DFT-r2SCAN run on LaLu3Ni4Sn2 (space group Amm2, no. 38) finished: mean bond length at the Lu site for 6-fold coordination = 2.818 Å